{"compound": "MgNiF4", "space_group": "Cmmm", "method": "GGA-PBEsol", "remark": "doubtful", "directionally averaged hole effective mass (harmonic mean) [m_0]": 8.117}
{"compound": "Ag6AsPS6", "space_group": "R3", "method": "GGA-PBEsol", "directionally averaged hole effective mass (harmonic mean) [m_0]": 0.515}
{"compound": "CdMgAl3GaO8", "space_group": "R3m", "method": "DFT-LDA", "remark": "doubtful", "directionally averaged hole effective mass (harmonic mean) [m_0]": 1.259}
{"compound": "YSc4AlN6", "space_group": "Pm", "method": "mBJ", "directionally averaged hole effective mass (harmonic mean) [m_0]": 0.445}
{"compound": "PbFCl-type SrFI", "system": "nanosheet, 1-layer-thick film", "method": "PBE+D3(BJ)", "remark": "doubtful", "directionally averaged hole effective mass (harmonic mean) [m_0]": 0.804}
{"compound": "YInSc2Al2N6", "space_group": "C2", "method": "rev-vdW-DF2", "directionally averaged hole effective mass (harmonic mean) [m_0]": 0.450}
{"compound": "SnSiGeN4", "space_group": "Pm", "method": "r2SCAN meta-GGA", "remark": "doubtful: two programs disagree under PBEsol", "directionally averaged hole effective mass (harmonic mean) [m_0]": 6.047}
{"compound": "Ca12N4AsP3", "space_group": "Pm", "method": "rev-vdW-DF2", "directionally averaged hole effective mass (harmonic mean) [m_0]": 0.396}
{"compound": "Mg4SnSiGe2O12", "space_group": "P1", "method": "GGA-PBE", "remark": "doubtful", "directionally averaged hole effective mass (harmonic mean) [m_0]": 4.213}
{"compound": "K4AgAuSb2", "space_group": "C2/m", "method": "mBJ", "remark": "doubtful", "directionally averaged hole effective mass (harmonic mean) [m_0]": 2.032}
{"compound": "Zn5S4Te", "space_group": "I-4m2", "method": "GGA-PBEsol", "directionally averaged hole effective mass (harmonic mean) [m_0]": 0.463}
{"compound": "HfSnSiGeO8", "space_group": "Cm", "method": "r2SCAN meta-GGA", "remark": "doubtful", "directionally averaged hole effective mass (harmonic mean) [m_0]": 6.830}
{"compound": "Sc6Ga2AlInN10", "space_group": "Amm2", "method": "r2SCAN meta-GGA", "directionally averaged hole effective mass (harmonic mean) [m_0]": 0.506, "formation energy referenced to the I4mm phases of Sc3GaAlN5 and Sc3GaInN5 [meV atom⁻¹]": 9.612}
{"compound": "β-indium monoselenide", "space_group": "P63/mmc", "system": "nanosheet, 1-layer-thick film", "method": "r²SCAN+D3(BJ)-ATM", "directionally averaged hole effective mass (harmonic mean) [m_0]": 3.712}
{"compound": "ZrSn3C4", "space_group": "P-43m", "method": "GGA-PBE", "directionally averaged hole effective mass (harmonic mean) [m_0]": 0.745, "formation energy referenced to the F-43m phases of ZrC and SnC [meV atom⁻¹]": 71.4, "arithmetic mean of the Voigt and Reuss shear moduli [GPa]": 61.08, "polycrystalline Young's modulus (Hill) [GPa]": 156.6, "ω_max(Γ) of the simulation cell [cm⁻¹]": 681.5}
{"compound": "thortveitite-type indium disilicate", "method": "GGA-PBE", "remark": "doubtful", "directionally averaged hole effective mass (harmonic mean) [m_0]": 2.057}
{"compound": "Si3Ge2Sn", "space_group": "Imm2", "method": "GGA-PBE", "remark": "doubtful: the gap is so narrow that the bands may be inverted", "directionally averaged hole effective mass (harmonic mean) [m_0]": 0.092}
{"compound": "Y2Sc2InGaN6", "space_group": "C2", "method": "DFT-LDA", "directionally averaged hole effective mass (harmonic mean) [m_0]": 0.925}
{"compound": "SnSiGeO6", "space_group": "P1", "method": "r2SCAN meta-GGA", "remark": "doubtful", "directionally averaged hole effective mass (harmonic mean) [m_0]": 3.852}
{"compound": "CeZrO2S2", "space_group": "R3m", "method": "PBE+D3(BJ)", "remark": "doubtful", "directionally averaged hole effective mass (harmonic mean) [m_0]": 1.636}
{"compound": "Sb2Te3", "space_group": "R-3m", "system": "sheet, 1 layer", "method": "r²SCAN+D3(BJ)", "directionally averaged hole effective mass (harmonic mean) [m_0]": 0.210}
{"compound": "MgCdGe2As4", "space_group": "I-4", "method": "SCAN", "directionally averaged hole effective mass (harmonic mean) [m_0]": 0.114}
{"compound": "SnGeS4", "space_group": "P2/m", "system": "nanosheet, 1-layer-thick film", "method": "PBE+D3(BJ)", "directionally averaged hole effective mass (harmonic mean) [m_0]": 0.485}
{"compound": "LiO4I", "space_group": "I41/a", "method": "r²SCAN+D4", "remark": "doubtful", "directionally averaged hole effective mass (harmonic mean) [m_0]": 3.443}
{"compound": "Sc2PdPtSb2", "space_group": "P-4m2", "method": "GGA-PBEsol", "remark": "doubtful: the gap is so narrow that the bands may be inverted", "directionally averaged hole effective mass (harmonic mean) [m_0]": 0.273}
{"compound": "cubic cesium lead triiodide", "method": "r2SCAN meta-GGA", "directionally averaged hole effective mass (harmonic mean) [m_0]": 0.155}
{"compound": "In2ClBr", "space_group": "Amm2", "system": "sheet, 1 layer", "method": "rev-vdW-DF2", "directionally averaged hole effective mass (harmonic mean) [m_0]": 0.597}
{"compound": "LuGaO3", "space_group": "R3c", "method": "r2SCAN meta-GGA", "remark": "doubtful", "directionally averaged hole effective mass (harmonic mean) [m_0]": 2.853}
{"compound": "Zr2SnGeO8", "space_group": "I-42m", "method": "GGA-PBE", "directionally averaged hole effective mass (harmonic mean) [m_0]": 2.214, "arithmetic mean of the Voigt and Reuss shear moduli [GPa]": 60.65, "polycrystalline Young's modulus (Hill) [GPa]": 164.1, "second-order elastic constant C11 [GPa]": 353.1, "second-order elastic constant C12 [GPa]": 150.8, "second-order elastic constant C13 [GPa]": 107.0}
{"compound": "Mg3ZnTeSe3", "space_group": "Imma", "method": "GGA-PBEsol", "remark": "doubtful", "directionally averaged hole effective mass (harmonic mean) [m_0]": 0.531}
{"compound": "SrPbHfZrO6", "space_group": "R3m", "method": "GGA-PBE", "directionally averaged hole effective mass (harmonic mean) [m_0]": 1.579, "ω_max(Γ) of the simulation cell [cm⁻¹]": 803.0}
{"compound": "TlTiAsSe5", "space_group": "P-1", "method": "GGA-PBE", "remark": "doubtful", "directionally averaged hole effective mass (harmonic mean) [m_0]": 1.145}